With r2SCAN+D3(BJ)-ATM, we obtain for Zr2TiS2Se4 (space group P3m1) ((0001) plane strained biaxially by -1%) an energy relative to the unstrained cell of 2.322 meV/atom and a mean in-plane stress, positive in tension of -1.482 GPa.